Ru2HfY (P4/mmm) / DFT (r2SCAN) / wavelength of the reflectance dip: 440 nm / reflectivity at the dip: 38 %
Rh4Mg3Y (P4/mmm) / DFT (r2SCAN) / volume-normalized absorption cross section of a small nanosphere in water (400–700 nm): 22 μm²/μm³ / volume-normalized absorption cross section of a small nanosphere in water (700–1350 nm): 6.6 μm²/μm³
Sr2Pt2Al (C2/c) / DFT (r2SCAN) / volume-normalized absorption cross section of a small nanosphere in water (400–700 nm): 26 μm²/μm³ / volume-normalized absorption cross section of a small nanosphere in water (700–1350 nm): 4.7 μm²/μm³
Pt5Pd5Mg2 (C2/m) / DFT (r2SCAN) / atomic volume: 15 Å³/atom
InMg16Ba2 (R3m) / DFT (r2SCAN) / average QTAIM atomic volume of Ba: 32.1 Å3 / average QTAIM atomic volume of Mg: 23.1 Å3 / average QTAIM atomic volume of In: 47.6 Å3
In2PdRu (P4/mmm) / DFT (r2SCAN) / average Bader charge of Ru: -0.64 e / average Bader charge of Pd: -0.59 e / average Bader charge of In: 0.61 e
PaLi3Ge2Se6 (C2/m) / r2SCAN with spin–orbit coupling / valence-band spin-splitting energy: 0.00 meV / spin-splitting coefficient α_VB: 0.00 eV Å / spin-splitting energy ΔE (CB): 0.00 meV / SOC-induced spin-splitting parameter α (conduction band): 0.00 eV Å
NbKOCl4 (C2) / r2SCAN+rVV10 / Nb–O nearest-neighbor distance: 1.76 Å / Nb–Cl nearest-neighbor distance: 2.39 Å / K–Cl nearest-neighbor distance: 3.16 Å